DFT results

Compound, Space group, Method, ħω_p (Drude) [eV]
TaIr, Pmma, "r2SCAN, from the optical spectrum", 5.42
tetragonal HfCo2Si2, No. 139, "r2SCAN, from the optical spectrum", 4.52
orthorhombic SrAu4Zn, No. 65, "r2SCAN+rVV10, from the optical spectrum", 6.37
cubic Ba2BiPtO6, No. 225, "r2SCAN, from the optical spectrum", 3.19